[Boltzmann equation in the hybrid HSE06] Al1 F6 Sc1 in P312, temperature: 300: directionally averaged HSE06 κL at 300 K = 10.9 W/(m K), min. principal κL (300 K, BTE, HSE06) = 8.52 W/(m K), κL anisotropy (max/min) at 300 K from the HSE06 phonon BTE = 1.84, mean ratio of phonon linewidth to phonon frequency at 300 K from the Boltzmann equation with HSE06 force constants = 1.44 %, off-diagonal share of the lattice thermal conductivity at 300 K in an HSE06 BTE calculation = 3.04 %
[Boltzmann equation in the hybrid HSE06] Mg3 O4 V1 in Pm-3m, temperature: 300 (remark: without scattering by spins): directionally averaged HSE06 κL at 300 K = 44.2 W/(m K), min. principal κL (300 K, BTE, HSE06) = 44.25 W/(m K), κL anisotropy (max/min) at 300 K from the HSE06 phonon BTE = 1.00
[Boltzmann equation in the hybrid HSE06] Al2 Ge1 O9 Ti2 in C2/c, temperature: 300: directionally averaged HSE06 κL at 300 K = 6.8 W/(m K), min. principal κL (300 K, BTE, HSE06) = 6.52 W/(m K), κL anisotropy (max/min) at 300 K from the HSE06 phonon BTE = 1.12, mean ratio of phonon linewidth to phonon frequency at 300 K from the Boltzmann equation with HSE06 force constants = 2.09 %, off-diagonal share of the lattice thermal conductivity at 300 K in an HSE06 BTE calculation = 13.29 %
[Boltzmann equation in the hybrid HSE06] KSc(CN2)2 in Pbcn, temperature: 300: directionally averaged HSE06 κL at 300 K = 2.5 W/(m K), min. principal κL (300 K, BTE, HSE06) = 1.89 W/(m K), κL anisotropy (max/min) at 300 K from the HSE06 phonon BTE = 1.51, mean ratio of phonon linewidth to phonon frequency at 300 K from the Boltzmann equation with HSE06 force constants = 3.31 %, off-diagonal share of the lattice thermal conductivity at 300 K in an HSE06 BTE calculation = 23.53 %
[Boltzmann equation in the hybrid HSE06] double perovskite Sr2AlTaO6 in Fm-3m, temperature: 300: directionally averaged HSE06 κL at 300 K = 9.1 W/(m K), min. principal κL (300 K, BTE, HSE06) = 9.11 W/(m K), κL anisotropy (max/min) at 300 K from the HSE06 phonon BTE = 1.00, mean ratio of phonon linewidth to phonon frequency at 300 K from the Boltzmann equation with HSE06 force constants = 1.89 %, off-diagonal share of the lattice thermal conductivity at 300 K in an HSE06 BTE calculation = 7.30 %
[Boltzmann equation in the hybrid HSE06] As1 Pt1 Sb1 in Pca2_1, temperature: 300 (remark: k-mesh untested): directionally averaged HSE06 κL at 300 K = 22.6 W/(m K), min. principal κL (300 K, BTE, HSE06) = 22.10 W/(m K), κL anisotropy (max/min) at 300 K from the HSE06 phonon BTE = 1.05
[Boltzmann equation in the hybrid HSE06] B1 Be2 Cu1 S4 in I-4, temperature: 300: directionally averaged HSE06 κL at 300 K = 23.2 W/(m K), min. principal κL (300 K, BTE, HSE06) = 20.76 W/(m K), κL anisotropy (max/min) at 300 K from the HSE06 phonon BTE = 1.18, mean ratio of phonon linewidth to phonon frequency at 300 K from the Boltzmann equation with HSE06 force constants = 0.75 %, off-diagonal share of the lattice thermal conductivity at 300 K in an HSE06 BTE calculation = 0.56 %
[Boltzmann equation in the hybrid HSE06] B2 Mg1 O6 Zr1 in R-3, temperature: 300: directionally averaged HSE06 κL at 300 K = 8.6 W/(m K), min. principal κL (300 K, BTE, HSE06) = 7.00 W/(m K), κL anisotropy (max/min) at 300 K from the HSE06 phonon BTE = 1.34, mean ratio of phonon linewidth to phonon frequency at 300 K from the Boltzmann equation with HSE06 force constants = 1.30 %, off-diagonal share of the lattice thermal conductivity at 300 K in an HSE06 BTE calculation = 4.00 %
[Boltzmann equation in the hybrid HSE06] Mn2 N4 W1 Zn1 in Pmn2_1, temperature: 300 (remark: without scattering by spins): directionally averaged HSE06 κL at 300 K = 25.9 W/(m K), min. principal κL (300 K, BTE, HSE06) = 19.99 W/(m K), κL anisotropy (max/min) at 300 K from the HSE06 phonon BTE = 1.45
[Boltzmann equation in the hybrid HSE06] F6 Pb1 Ra1 in R-3, temperature: 300: directionally averaged HSE06 κL at 300 K = 0.98 W/(m K), min. principal κL (300 K, BTE, HSE06) = 0.93 W/(m K), κL anisotropy (max/min) at 300 K from the HSE06 phonon BTE = 1.17, mean ratio of phonon linewidth to phonon frequency at 300 K from the Boltzmann equation with HSE06 force constants = 7.66 %, off-diagonal share of the lattice thermal conductivity at 300 K in an HSE06 BTE calculation = 26.56 %
[Boltzmann equation in the hybrid HSE06] TlCuHfSe3 in Cmcm, temperature: 300: directionally averaged HSE06 κL at 300 K = 0.76 W/(m K), min. principal κL (300 K, BTE, HSE06) = 0.28 W/(m K), κL anisotropy (max/min) at 300 K from the HSE06 phonon BTE = 4.05, mean ratio of phonon linewidth to phonon frequency at 300 K from the Boltzmann equation with HSE06 force constants = 6.81 %, off-diagonal share of the lattice thermal conductivity at 300 K in an HSE06 BTE calculation = 19.79 %
[Boltzmann equation in the hybrid HSE06] Mg8 Mn2 Ni3 O13 in P1, temperature: 300 (remark: without scattering by spins): directionally averaged HSE06 κL at 300 K = 12.3 W/(m K), min. principal κL (300 K, BTE, HSE06) = 11.58 W/(m K), κL anisotropy (max/min) at 300 K from the HSE06 phonon BTE = 1.16
[Boltzmann equation in the hybrid HSE06] Cu1 O2 Rh1 in P6_3/mmc, temperature: 300: directionally averaged HSE06 κL at 300 K = 118.5 W/(m K), min. principal κL (300 K, BTE, HSE06) = 114.18 W/(m K), κL anisotropy (max/min) at 300 K from the HSE06 phonon BTE = 1.06, mean ratio of phonon linewidth to phonon frequency at 300 K from the Boltzmann equation with HSE06 force constants = 0.28 %, off-diagonal share of the lattice thermal conductivity at 300 K in an HSE06 BTE calculation = 0.17 %
[Boltzmann equation in the hybrid HSE06] Cs1 Cu2 O2 Tl1 in Imm2, temperature: 300: directionally averaged HSE06 κL at 300 K = 0.49 W/(m K), min. principal κL (300 K, BTE, HSE06) = 0.44 W/(m K), κL anisotropy (max/min) at 300 K from the HSE06 phonon BTE = 1.25, mean ratio of phonon linewidth to phonon frequency at 300 K from the Boltzmann equation with HSE06 force constants = 7.22 %, off-diagonal share of the lattice thermal conductivity at 300 K in an HSE06 BTE calculation = 35.89 %
[Boltzmann equation in the hybrid HSE06] Co1 Cu3 O6 Rh2 in P-3m1, temperature: 300: directionally averaged HSE06 κL at 300 K = 87.5 W/(m K), min. principal κL (300 K, BTE, HSE06) = 66.65 W/(m K), κL anisotropy (max/min) at 300 K from the HSE06 phonon BTE = 1.47, mean ratio of phonon linewidth to phonon frequency at 300 K from the Boltzmann equation with HSE06 force constants = 0.45 %, off-diagonal share of the lattice thermal conductivity at 300 K in an HSE06 BTE calculation = 0.25 %
[Boltzmann equation in the hybrid HSE06] Be1 Te2 Zn1 in P-4m2, temperature: 300: directionally averaged HSE06 κL at 300 K = 13.6 W/(m K), min. principal κL (300 K, BTE, HSE06) = 8.13 W/(m K), κL anisotropy (max/min) at 300 K from the HSE06 phonon BTE = 2.00, mean ratio of phonon linewidth to phonon frequency at 300 K from the Boltzmann equation with HSE06 force constants = 0.71 %, off-diagonal share of the lattice thermal conductivity at 300 K in an HSE06 BTE calculation = 1.58 %
[Boltzmann equation in the hybrid HSE06] LiCaN in P21/c, temperature: 300: directionally averaged HSE06 κL at 300 K = 2.21 W/(m K), min. principal κL (300 K, BTE, HSE06) = 1.80 W/(m K), κL anisotropy (max/min) at 300 K from the HSE06 phonon BTE = 1.53, mean ratio of phonon linewidth to phonon frequency at 300 K from the Boltzmann equation with HSE06 force constants = 3.60 %, off-diagonal share of the lattice thermal conductivity at 300 K in an HSE06 BTE calculation = 31.51 %
[Boltzmann equation in the hybrid HSE06] O7 Pb2 Sb2 in Ima2, temperature: 300: directionally averaged HSE06 κL at 300 K = 1.75 W/(m K), min. principal κL (300 K, BTE, HSE06) = 1.57 W/(m K), κL anisotropy (max/min) at 300 K from the HSE06 phonon BTE = 1.28, mean phonon Γ/ω (HSE06, 300 K) = 3.0 %, off-diagonal share of the lattice thermal conductivity at 300 K in an HSE06 BTE calculation = 29.30 %
[Boltzmann equation in the hybrid HSE06] CdZnSe2 in P-4m2, temperature: 300: directionally averaged HSE06 κL at 300 K = 7.8 W/(m K), min. principal κL (300 K, BTE, HSE06) = 7.60 W/(m K), κL anisotropy (max/min) at 300 K from the HSE06 phonon BTE = 1.05, mean ratio of phonon linewidth to phonon frequency at 300 K from the Boltzmann equation with HSE06 force constants = 1.67 %, off-diagonal share of the lattice thermal conductivity at 300 K in an HSE06 BTE calculation = 0.96 %
[Boltzmann equation in the hybrid HSE06] Al1 Ga1 Mg1 N4 Si1 in I-4, temperature: 300: directionally averaged HSE06 κL at 300 K = 70.5 W/(m K), min. principal κL (300 K, BTE, HSE06) = 68.19 W/(m K), κL anisotropy (max/min) at 300 K from the HSE06 phonon BTE = 1.05, mean ratio of phonon linewidth to phonon frequency at 300 K from the Boltzmann equation with HSE06 force constants = 0.32 %, off-diagonal share of the lattice thermal conductivity at 300 K in an HSE06 BTE calculation = 0.13 %
[Boltzmann equation in the hybrid HSE06] Ga1 La3 O6 in Cmc2_1, temperature: 300: directionally averaged HSE06 κL at 300 K = 2.69 W/(m K), min. principal κL (300 K, BTE, HSE06) = 2.09 W/(m K), κL anisotropy (max/min) at 300 K from the HSE06 phonon BTE = 1.60, mean ratio of phonon linewidth to phonon frequency at 300 K from the Boltzmann equation with HSE06 force constants = 2.80 %, off-diagonal share of the lattice thermal conductivity at 300 K in an HSE06 BTE calculation = 14.26 %
[Boltzmann equation in the hybrid HSE06] Al1 B2 O6 Sc1 in R-3, temperature: 300: directionally averaged HSE06 κL at 300 K = 20.9 W/(m K), min. principal κL (300 K, BTE, HSE06) = 18.94 W/(m K), κL anisotropy (max/min) at 300 K from the HSE06 phonon BTE = 1.15, mean ratio of phonon linewidth to phonon frequency at 300 K from the Boltzmann equation with HSE06 force constants = 0.84 %, off-diagonal share of the lattice thermal conductivity at 300 K in an HSE06 BTE calculation = 1.76 %
[Boltzmann equation in the hybrid HSE06] Al1 Li1 O8 Sn3 in P6_3mc, temperature: 300: directionally averaged HSE06 κL at 300 K = 13.2 W/(m K), min. principal κL (300 K, BTE, HSE06) = 11.42 W/(m K), κL anisotropy (max/min) at 300 K from the HSE06 phonon BTE = 1.23, mean ratio of phonon linewidth to phonon frequency at 300 K from the Boltzmann equation with HSE06 force constants = 1.38 %, off-diagonal share of the lattice thermal conductivity at 300 K in an HSE06 BTE calculation = 2.48 %
[Boltzmann equation in the hybrid HSE06] Al2 Ge3 P8 Zn3 in P-4, temperature: 300: directionally averaged HSE06 κL at 300 K = 28.7 W/(m K), min. principal κL (300 K, BTE, HSE06) = 25.80 W/(m K), κL anisotropy (max/min) at 300 K from the HSE06 phonon BTE = 1.17, mean ratio of phonon linewidth to phonon frequency at 300 K from the Boltzmann equation with HSE06 force constants = 0.59 %
[Boltzmann equation in the hybrid HSE06] SnGe2N2 in Cmc21, temperature: 300: directionally averaged HSE06 κL at 300 K = 23.1 W/(m K), min. principal κL (300 K, BTE, HSE06) = 17.40 W/(m K), κL anisotropy (max/min) at 300 K from the HSE06 phonon BTE = 1.75, mean ratio of phonon linewidth to phonon frequency at 300 K from the Boltzmann equation with HSE06 force constants = 0.40 %, off-diagonal share of the lattice thermal conductivity at 300 K in an HSE06 BTE calculation = 0.00 %
[Boltzmann equation in the hybrid HSE06] S1 Se1 Zn2 in P-4m2, temperature: 300: directionally averaged HSE06 κL at 300 K = 17.9 W/(m K), min. principal κL (300 K, BTE, HSE06) = 16.53 W/(m K), κL anisotropy (max/min) at 300 K from the HSE06 phonon BTE = 1.13, mean ratio of phonon linewidth to phonon frequency at 300 K from the Boltzmann equation with HSE06 force constants = 1.39 %, off-diagonal share of the lattice thermal conductivity at 300 K in an HSE06 BTE calculation = 0.41 %
[Boltzmann equation in the hybrid HSE06] Cr1 F6 Ga1 in R-3, temperature: 300 (remark: without scattering by spins): directionally averaged HSE06 κL at 300 K = 8.7 W/(m K), min. principal κL (300 K, BTE, HSE06) = 7.52 W/(m K), κL anisotropy (max/min) at 300 K from the HSE06 phonon BTE = 1.48
[Boltzmann equation in the hybrid HSE06] Ga2 Ge1 P4 Zn1 in I-42m, temperature: 300: directionally averaged HSE06 κL at 300 K = 56.5 W/(m K), min. principal κL (300 K, BTE, HSE06) = 56.47 W/(m K), κL anisotropy (max/min) at 300 K from the HSE06 phonon BTE = 1.00, mean ratio of phonon linewidth to phonon frequency at 300 K from the Boltzmann equation with HSE06 force constants = 0.60 %, off-diagonal share of the lattice thermal conductivity at 300 K in an HSE06 BTE calculation = 0.00 %
[Boltzmann equation in the hybrid HSE06] Be1 Cu1 O2 in P4_2/mmc, temperature: 300 (remark: without scattering by spins): directionally averaged HSE06 κL at 300 K = 70.9 W/(m K), min. principal κL (300 K, BTE, HSE06) = 43.13 W/(m K), κL anisotropy (max/min) at 300 K from the HSE06 phonon BTE = 1.97
[Boltzmann equation in the hybrid HSE06] Ge5 N8 Zn2 in Pmn2_1, temperature: 300: directionally averaged HSE06 κL at 300 K = 62.4 W/(m K), min. principal κL (300 K, BTE, HSE06) = 44.73 W/(m K), κL anisotropy (max/min) at 300 K from the HSE06 phonon BTE = 1.77, mean ratio of phonon linewidth to phonon frequency at 300 K from the Boltzmann equation with HSE06 force constants = 0.40 %, off-diagonal share of the lattice thermal conductivity at 300 K in an HSE06 BTE calculation = 0.39 %
[Boltzmann equation in the hybrid HSE06] Cu1 Mg5 O6 in C2/m, temperature: 300 (remark: without scattering by spins): directionally averaged HSE06 κL at 300 K = 20.3 W/(m K), min. principal κL (300 K, BTE, HSE06) = 9.98 W/(m K), κL anisotropy (max/min) at 300 K from the HSE06 phonon BTE = 2.88
[Boltzmann equation in the hybrid HSE06] Mg1 S2 in Pa-3, temperature: 300: directionally averaged HSE06 κL at 300 K = 10.91 W/(m K), min. principal κL (300 K, BTE, HSE06) = 10.91 W/(m K), κL anisotropy (max/min) at 300 K from the HSE06 phonon BTE = 1.00, mean ratio of phonon linewidth to phonon frequency at 300 K from the Boltzmann equation with HSE06 force constants = 1.14 %, off-diagonal share of the lattice thermal conductivity at 300 K in an HSE06 BTE calculation = 2.93 %